DFT results

When an O atom (bonded to 2 In and 1 Ga at 1.93 to 2.20 Å) in InGaZnO4 with an amorphous structure (defect-free, quenched sample 4) is calculated with r2SCAN with semicore states (remark: such values missed their lab check; a learned potential made the glass), the ¹⁷O C_Q is 4.40 MHz.